Computed values

1. PbCd₄S₅ in C2/m: DFT (r2SCAN) mean distance between the sulfur site and the 6 closest atoms 2.780 Å
2. SnGe₃S₄ in Pm: DFT (PBEsol) mean distance between the sulfur site and the 6 closest atoms 2.756 Å
3. CrMn2S3 in C2/m: DFT (PBEsol) mean distance between the sulfur site and the 6 closest atoms 2.378 Å
4. PbGe3S4 in Cm: DFT (PBEsol) mean distance between the sulfur site and the 6 closest atoms 2.862 Å